We ran DFT (LDA) on Be4SiGe (R-3m) and found that its minimum optical phonon frequency ω_min at the Γ point (imaginary modes negative) is -62.33 cm⁻¹. We ran DFT-r2SCAN on Pb2SbAsO4I2 (Amm2) and found that its average electronic part of the relative permittivity is 6.155 and its n∞ (orientational average) is 2.481. We ran DFT-PBEsol on ZnHfO3 (R-3) and found that its incompressibility is 169 GPa. We ran DFT-PBEsol on EuNiZnAl2 (I4mm) and found that its magnetic moment is 1.36 μB per atom.